We ran HSE06 on an O vacancy with added NH near the interface of amorphous Al2O3 on bixbyite In2O3(001) (0.1 Å into the amorphous Al2O3 from interface 1) (remark: one site in one model; this method missed its lab check) and found that its (+2/+1) charge-transition level measured from the valence-band top of bixbyite In<sub>2</sub>O<sub>3</sub> is 0.43 eV and its (+1/0) charge-transition level measured from the valence-band top of bixbyite In<sub>2</sub>O<sub>3</sub> is 1.19 eV.